First-principles data

crystal & symmetry & system & functional & remark & result \\
\hline
monazite-type thorium silicate & - & conduction-band electrons & r2SCAN + SOC & The electrons are so heavy that they may hop rather than move in bands, which the calculation assumes & Seebeck coefficient at 900 K (doping 1e+18 per cm³) -861 μV/K; Seebeck coefficient at 900 K (doping 1e+19 per cm³) -662 μV/K; Seebeck coefficient at 900 K (doping 1e+20 per cm³) -464 μV/K; Seebeck coefficient at 900 K (doping 1e+21 per cm³) -264 μV/K \\
Cs2NaYCl6 & Fm-3m & electrons & r2SCAN + SOC & - & Seebeck coefficient at 900 K (doping 1e+18 per cm³) -798 μV/K; Seebeck coefficient at 900 K (doping 1e+19 per cm³) -599 μV/K; Seebeck coefficient at 900 K (doping 1e+20 per cm³) -401 μV/K; Seebeck coefficient at 900 K (doping 1e+21 per cm³) -206 μV/K \\
tetragonal YLaS2F2 & P4mm, #99 & conduction-band electrons & HSE06 + SOC & - & Seebeck coefficient at 900 K (doping 1e+18 per cm³) -537 μV/K; Seebeck coefficient at 900 K (doping 1e+19 per cm³) -340 μV/K; Seebeck coefficient at 900 K (doping 1e+20 per cm³) -157 μV/K \\
triclinic C9H6O7Sr & P-1, #2 & p-type conduction & r2SCAN + SOC & The holes are so heavy that they may hop rather than move in bands, which the calculation assumes & Seebeck coefficient at 900 K (doping 1e+18 per cm³) 767 μV/K; Seebeck coefficient at 900 K (doping 1e+19 per cm³) 568 μV/K; Seebeck coefficient at 900 K (doping 1e+20 per cm³) 370 μV/K; Seebeck coefficient at 900 K (doping 1e+21 per cm³) 167 μV/K \\
Sr5Te4S & I4/mmm & electrons & HSE06 + SOC & - & Seebeck coefficient at 900 K (doping 1e+18 per cm³) -620 μV/K; Seebeck coefficient at 900 K (doping 1e+19 per cm³) -422 μV/K; Seebeck coefficient at 900 K (doping 1e+20 per cm³) -231 μV/K; Seebeck coefficient at 900 K (doping 1e+21 per cm³) -76 μV/K \\
post-perovskite PtCaO3 & - & conduction-band electrons & r2SCAN + SOC & - & Seebeck coefficient at 900 K (doping 1e+18 per cm³) -807 μV/K; Seebeck coefficient at 900 K (doping 1e+19 per cm³) -610 μV/K; Seebeck coefficient at 900 K (doping 1e+20 per cm³) -412 μV/K; Seebeck coefficient at 900 K (doping 1e+21 per cm³) -218 μV/K \\
tetragonal U2Na2SiO8F2 & I41/amd, #141 & p-type conduction & HSE06 + SOC & - & Seebeck coefficient at 900 K (doping 1e+18 per cm³) 718 μV/K; Seebeck coefficient at 900 K (doping 1e+19 per cm³) 520 μV/K; Seebeck coefficient at 900 K (doping 1e+20 per cm³) 323 μV/K; Seebeck coefficient at 900 K (doping 1e+21 per cm³) 128 μV/K \\
monoclinic lithium hypophosphite & C2/m, #12 & p-type conduction & r2SCAN + SOC & The holes are so heavy that they may hop rather than move in bands, which the calculation assumes & Seebeck coefficient at 900 K (doping 1e+18 per cm³) 830 μV/K; Seebeck coefficient at 900 K (doping 1e+19 per cm³) 631 μV/K; Seebeck coefficient at 900 K (doping 1e+20 per cm³) 433 μV/K; Seebeck coefficient at 900 K (doping 1e+21 per cm³) 235 μV/K \\
RhPO4 & Imma & electrons & r2SCAN + SOC & - & Seebeck coefficient at 900 K (doping 1e+18 per cm³) -753 μV/K; Seebeck coefficient at 900 K (doping 1e+19 per cm³) -557 μV/K; Seebeck coefficient at 900 K (doping 1e+20 per cm³) -358 μV/K; Seebeck coefficient at 900 K (doping 1e+21 per cm³) -158 μV/K \\
C2H2N8O3Pb & C2/c & holes & HSE06 + SOC & - & Seebeck coefficient at 900 K (doping 1e+18 per cm³) 791 μV/K; Seebeck coefficient at 900 K (doping 1e+19 per cm³) 593 μV/K; Seebeck coefficient at 900 K (doping 1e+20 per cm³) 394 μV/K; Seebeck coefficient at 900 K (doping 1e+21 per cm³) 193 μV/K \\
triclinic RbSbBrF3 & P-1, #2 & conduction-band electrons & r2SCAN + SOC & - & Seebeck coefficient at 900 K (doping 1e+18 per cm³) -683 μV/K; Seebeck coefficient at 900 K (doping 1e+19 per cm³) -485 μV/K; Seebeck coefficient at 900 K (doping 1e+20 per cm³) -290 μV/K; Seebeck coefficient at 900 K (doping 1e+21 per cm³) -115 μV/K \\
orthorhombic CuY2KS4 & Cmcm, #63 & p-type conduction & r2SCAN + SOC & The undoped crystal's own electrons and holes change the coefficient by 10 μV/K or more up to 10¹⁸ per cm³ at 900 K, and the second set's often at heavier doping and lower temperature too. Those values hang on the gap, and on giving electrons and holes the same relaxation time. r2SCAN usually makes a gap too narrow. HSE06 gives these bands a gap of 1.94 eV & Seebeck coefficient at 900 K (doping 1e+18 per cm³) 669 μV/K; Seebeck coefficient at 900 K (doping 1e+19 per cm³) 532 μV/K; Seebeck coefficient at 900 K (doping 1e+20 per cm³) 338 μV/K; Seebeck coefficient at 900 K (doping 1e+21 per cm³) 170 μV/K \\